r2SCAN+rVV10 gives SrPo in Fm-3m, cubic a Sr-projected ⟨ω_ph⟩ of 102 cm^-1 and a Po-projected ⟨ω_ph⟩ of 66 cm^-1.